Calculated properties

kesterite Cu2ZnGeS4, Se substitutional on Ge, 1 in 4 | hybrid DFT (HSE06) (remark: doubtful: it includes the strain energy of another functional's geometry) | substitution energy E_sub 3.55 eV
ordered Ga0.4Al0.6P0.8Sb0.2 (Imm2), S substitutional on P (site 3 of 4), 1 in 12 | DFT (r2SCAN) | substitution energy E_sub 0.53 eV
Sr2ZrGeO6 (Fm-3m), Sn substitutional on Ge, 1 in 4 | PET-OMat-S (machine-learned potential) | substitution energy E_sub 0.74 eV
LiAgGa2Se4 (I-4), I substituting for Se, 1 in 20 | PBEsol+D3(BJ) (remark: doubtful: it includes the strain energy of another functional's geometry) | substitution energy E_sub 1.16 eV
Ge9Si5 (Imm2), P substitutional on Ge (site 1 of 9), 1 in 18 | DFT (r2SCAN) (remark: doubtful: it includes the strain energy of another functional's geometry) | substitution energy E_sub 0.57 eV
hexagonal GeSb4Te7 (P-3m1), Mg substitutional on Sb (site 1 of 2), 1 in 16 | mBEEF (remark: doubtful: it includes the strain energy of another functional's geometry) | substitution energy E_sub -1.34 eV
Cs2AgAuTe2 (P-6m2), K substitutional on Cs, 1 in 8 | N12 | substitution energy E_sub 0.17 eV
SrMg2In9 (P4/mmm), Au substitutional on Mg, 1 in 8 | DFT-LDA (remark: doubtful: it includes the strain energy of another functional's geometry) | substitution energy E_sub 0.40 eV